Within optB86b-vdW, Sn(Sb) in Nb₃Sb₂Te₅ (space group I4̄3m, #217) (1/8 substitution) (remark: doubtful: it includes the strain energy of another functional's geometry) is found to have a substitution energy of 0.6 eV. ZrNbSb (space group I4/mmm) was studied in AM05, where its mean density of states in a window of roughly ±0.2 eV centred on EF equals 0.571 states/eV per atom. Within r²SCAN, Cd(Pd) (site 1 of 2) in CuPd₂Mg (space group I4/mmm, #139) (1/16 substitution) is found to have a substitution energy of 0.9 eV. Within r²SCAN, a slab model of the (100) surface of In₃Pd₂ (ca. 11 Å thick, outermost indium exchanged for tin) (remark: doubtful) is found to have a mean density of states in a window of roughly ±0.2 eV centred on EF of 0.269 states/eV per atom. Within GGA-PBEsol, Ni₁₂Ca₂P₇ (space group P6̄, #174) (remark: doubtful: the average over energy may be far from the value at the Fermi level itself, and can even change the other way) is found to have a mean density of states in a window of roughly ±0.4 eV centred on EF of 0.546 states/eV per atom. In substituting for Ge in Cu9Al2Ge (space group P4/mmm) (1 in 4) was studied in PET-OMAD-S (machine-learned potential), where its substitution energy equals 0.3 eV. Ti(Ga) in tetragonal GaAgS₂ (1/8 substitution) was studied in PET-OMat-S (machine-learned potential), where its substitution energy equals -1.0 eV. V(Ba)⁰ in CoFeBaP₂ (space group I4̄m2, #119) (25-site supercell) was studied in GGA-PBEsol, where its mean density of states in a window of roughly ±0.4 eV centred on EF equals 0.430 states/eV per atom. Within LDA, a slab model of the (001) surface of Bi₄Pt₂Rh (~12 Å thick, indexed on the ordered crystal's axes) is found to have a mean density of states in a window of roughly ±0.2 eV centred on EF of 0.591 states/eV per atom. Within HISS, the (11-20) surface of YHfPt4Ga2 (space group P-6m2) (4.3 Å film) (remark: doubtful) is found to have a mean density of states in a window of roughly ±0.2 eV centred on EF of 0.391 states/eV per atom. Within r2SCAN+rVV10+SOC, HfSi₂ (space group C2/c, #15) is found to have a mean density of states in a window of roughly ±0.4 eV centred on EF of 0.239 states/eV per atom. Mg₅SrP₄ (112̄0) (space group P3̄m1, #164) (8.4 Å slab) was studied in LDA, where its E_vac − E_VBM equals 4.5 eV. ordered NiGe₀.₂₅Si₀.₇₅ (space group Pmn2₁, #31) was studied in r²SCAN, where its lattice parameter a equals 3.339 angstrom, its b-axis lattice constant equals 10.40 angstrom, its c-axis lattice parameter equals 5.642 angstrom, its density ρ equals 6.638 g/cm3, its average nearest-neighbor distance equals 2.280 angstrom and its shortest interatomic distance equals 2.261 angstrom. ZrHf₂SeTe₅ (space group P3m1, #156) was studied in r2SCAN+rVV10, where its mean density of states in a window of roughly ±0.4 eV centred on EF equals 0.185 states/eV per atom. In(Au) (5-fold site) in Au₃PdLa₂Ge₄ (space group P4mm, #99) (1/12 substitution) was studied in HSE06 (remark: doubtful: it includes the strain energy of another functional's geometry), where its substitution energy equals 0.9 eV. Within MACE-MPA-0 (machine-learned potential), a neutral Y-on-Al antisite (site 2 of 2) in Y5ScAl4 (space group P4/mmm) (40-atom cell, from the pure elements) is found to have a defect formation enthalpy ΔHf of 1.5 eV. A slab model of the (110) surface of GaIr₂W (approximately 10 Å thick) was studied in vdW-DF2, where its E_vac − EF equals 5.0 eV. Within HSE06, v(Se)⁰ (site 2 of 2) in ZnCd₂S₂Se (space group Cm, #8) (24-site supercell) is found to have a computed largest energy gap near the Fermi level of 2.124 eV and a computed electronic gap between occupied and empty levels of 2.124 eV. AlIn3O4 (space group Amm2) was studied in MACE-MPA-0+D3(BJ) (machine-learned potential), where its aggregate shear-wave velocity VS equals 2.151 km/s and its θD from elastic constants equals 280.7 K. NiCo₂Fe₂ (112̄0) (space group R3m, #160) (4.9 Å slab) was studied in EAM (force field), where its surface energy γ equals 2.0 J m⁻². The (11-20) surface of Hf4AlC2Se (space group P-6m2) (6.6 Å film) was studied in r²SCAN, where its E_vac − EF equals 3.5 eV. Within HSE06, Cl(C) (next to 3 Ti and 3 V) in Al₂VTi₄C₃ (space group R3̄m, #166) (1/12 substitution) is found to have a mean density of states in a window of roughly ±0.4 eV centred on EF of 0.306 states/eV per atom. A two-dimensional (2D) nanosheet of Mn₂TiS₆ (space group C2/m, #12) (thickness 1 layer) was studied in HSE06 (remark: doubtful: this k-mesh is coarse for a metal), where its conduction band minimum below the vacuum level equals 5.3 eV. Within rVV10, a two-dimensional (2D) nanosheet of 1T-Ta₂CS₂ (number of layers: 3) is found to have a cleavage energy Ecl of 0.5 J m⁻². Within r2SCAN+D3(BJ), v(S)⁰ (site 1 of 3) in BiCaBS₄ (space group P1̄, #2) (28-site supercell) is found to have an avg. 1NN radial relaxation around the defect (+ outward, − inward) of -0.035 angstrom and a largest displacement of a host atom of 0.886 angstrom. The (100) surface of InGa4Al (space group C2/m) (10.2 Å film) was studied in GGA-PBEsol (remark: doubtful), where its mean density of states in a window of roughly ±0.2 eV centred on EF equals 0.377 states/eV per atom. Within r²SCAN, NbVMo2F12 (space group I4/mmm) (remark: not the ground state) is found to have a formation enthalpy of -2.9 eV per atom. Cu(Hg) (site 2 of 2) in ordered Mg₀.₂₅Hg₀.₅Zn₀.₂₅S (space group P3m1, #156) (1/8 substitution) was studied in HSE06 (remark: doubtful), where its computed largest energy gap near the Fermi level equals 1.367 eV, its net spin magnetic moment per cell equals 0.000 Bohr magnetons and its largest local magnetic moment (spin contribution) equals 0.000 Bohr magnetons. V(La)⁰ (next to 3 Sb and 3 Te) in SnLa₈Sb₃Te₄ (space group R3̄m, #166) (32-site supercell, all Δμ = 0 relative to the elemental phases) was studied in HSE06 (remark: doubtful: it includes the strain energy of another functional's geometry), where its defect formation enthalpy ΔHf equals 3.2 eV. Within SevenNet-l3i5 (machine-learned potential), Ni2AlSi3 (space group C2221) is found to have a formation enthalpy of -0.4 eV per atom. Within mBEEF, HfTi3Si4 (space group Pmc21) (remark: doubtful: it includes the strain energy of another functional's geometry) is found to have a formation enthalpy of -0.7 eV per atom. Within GGA-PBEsol, Ta(V) in Ir₃VY₂ (space group R3̄m, #166) (1/4 substitution) is found to have a substitution energy of -0.2 eV.